Computed values

## orthorhombic MnPt4Co3Ni in Imm2
HSE06 results
remark: doubtful: it includes the strain energy of another functional's geometry
energy of formation: -0.34 eV per atom

## tetragonal HfPdIn2 in P4/mmm
r2SCAN results
density of states within about 0.4 eV of the Fermi level: 0.383 states/eV per atom

## rhombohedral AgCuF6 in R-3
PBEsol results
shear modulus (Hill average): 22.85 GPa
Young's modulus (Hill average): 52.51 GPa
elastic constant C11: 49.88 GPa
elastic constant C12: -6.60 GPa
elastic constant C13: 24.20 GPa
elastic constant C33: 72.16 GPa

## monoclinic Fe3CoPd2Ni6 in Pm, Cu replacing Fe (Cu_Fe) (next to 9 Ni and 3 Pd), 1 in 6
r2SCAN results
density of states within about 0.4 eV of the Fermi level: 0.620 states/eV per atom
spin polarisation near the Fermi level: -52.98 %
net spin moment of the cell: 28.69 μB
largest spin moment on one atom: 3.260 μB

## tetragonal Sc4FeCo3 in I4/mmm
r²SCAN+rVV10 results
calculated band gap: 0.00 eV

## trigonal GeBi4Te7 in P-3m1, Nb replacing Bi (Nb_Bi) (site 2 of 2), 1 in 12
r²SCAN+rVV10 results
net spin moment of the cell: 2 μB
largest spin moment on one atom: 1.599 μB

## orthorhombic NaSnBr3 in Cmc21
TASK results
mean electron mass: 0.73 electron masses

## tetragonal Pt5AgSi in P4/mmm, neutral H interstitial defect (H_i), 28-atom cell
PBEsol results
density of states within about 0.4 eV of the Fermi level: 0.682 states/eV per atom